Within HSE06 on r²SCAN+rVV10 geometries, a periodic (110) heterostructure of alternating BaTiO3 and BaZrO3 perovskite layers (2 and 2 cation planes in turn, stress-free) (remark: not checked against measurements) is found to have an E − 0.5 E(perovskite BaTiO3) − 0.5 E(perovskite BaZrO3) of 14.0 meV per formula unit.